* silanol-terminated SiO₂ (α-cristobalite, (101) face) with 4.9 single ≡Si–OH sites per nm², O atom (in Cl3H2HfO3Sn; bonded to Sn and Hf; accepting an H bond from O) of the adsorbed product of the step Sn-O-H* + HfCl4 → Sn-O-HfCl3* + HCl (earlier: SnCl4 binds at O-H and loses Cl as HCl, then H2O replaces the grafted group's Cl with OH, releasing HCl (three times)), surface concentration Γ = 0.61 nm⁻²: r²SCAN+rVV10 (remark: the product may have lower forms) bonded O–Sn distance 1.95 Å, bonded O–Hf distance 1.97 Å, H···A contact length of the accepted hydrogen bond (D = O) 2.18 Å, vertical distance above the highest heavy atom of the adsorbate-free surface 1.5 Å